a (1 0 5)-oriented HgGaAlGeAs4 surface (I-4) was studied in DFT-r2SCAN (remark: may be polar), where its E_surf equals 0.73 J/m2.
Within r2SCAN+rVV10, a (1 1 1)-oriented Ag2HgGeTeSe3 surface (Cm) is found to have an E_surf of 0.39 J/m2.